Computed values

CrMoPt6 (P-6m2); LDA (VWN) (remark: doubtful: it includes the strain energy of another functional's geometry); MoPt3–CrPt3 mixing energy (P63/mmc endmembers as reference): -9.222 meV atom⁻¹